Simulation summary

amorphous In-Ga oxide (In:Ga = 1:1), O atom (bonded to 1 In and 2 Ga; 2.62 Å from the defect) at interstitial H (charge +1; as a hydroxyl; nearest metals Ga at 2.4 Å, Ga at 2.5 Å, In at 2.6 Å, In at 2.6 Å and In at 2.7 Å) by HSE06 on r2SCAN geometries (remark: such values missed their lab check; a learned potential made the glass) → C_Q(¹⁷O) 6.24 MHz
β-Ga2O3 (C2/m), Zn_Ga–Si_Ga complex, charge +1, spin 1/2, on the Ga site with 4 O at a mean 1.84 Å and the Ga site with 4 O at a mean 1.84 Å, about C1 symmetry, nucleus: Zn with 4 O at 1.88 to 2.02 Å, part of the defect, 2.02 Å from the atom with the most spin by DD-PBE0 on HSE06 geometries → ⁶⁷Zn quadrupolar coupling constant C_Q -27.5 MHz, spin-up minus spin-down electron count in the atom's Voronoi cell 0.002 electrons